formula	symmetry	case	functional	remark	electronic density of states near the Fermi level (within about 0.2 eV) [states/eV per atom]
Sc2ZrPd	P4/mmm	(001)-plane biaxial strain: -1%	DFT (LDA)	doubtful: the average over energy may be far from the value at the Fermi level itself, and can even change the other way	1.177